With r²SCAN+rVV10 with HSE06 band edges, we obtain for P63/mmc AlTi4N3(0001) on I-4 BAsO4(100) (remark: this method failed a lab check: a barrier's change between two metals on one substrate) an electron barrier of 2.13 eV and a hole barrier of 4.61 eV.